r2SCAN meta-GGA run on ordered Hf2.5Ti0.5Fe2 (space group P4/mmm, No. 123) finished: Fermi-level DOS projected onto Hf 5d orbitals (per eV per Hf atom) = 0.25, Fermi-level DOS projected onto Ti 3d orbitals (per eV per Ti atom) = 0.44, Fermi-level DOS projected onto Fe 3d orbitals (per eV per Fe atom) = 0.36
r2SCAN meta-GGA run on La2AgO (space group Cmcm) finished: Fermi-level DOS projected onto La 5d orbitals (per eV per La atom) = 0.89, Fermi-level DOS projected onto La 4f orbitals (per eV per La atom) = 0.13, Fermi-level DOS projected onto Ag 4d orbitals (per eV per Ag atom) = 0.030, Fermi-level DOS projected onto O 2p orbitals (per eV per O atom) = 0.073